Computed values

## NH3 adsorbed on Ru(0001) precovered with 0.6 cymene per nm², 1.59 nm² cell, cymene: p-cymene
rev-vdW-DF2 results
remark: this method missed its lab check on clean surfaces; the clean surface's cell may differ in width
shift in adsorption energy vs. the clean surface (positive if weaker): 0.16 eV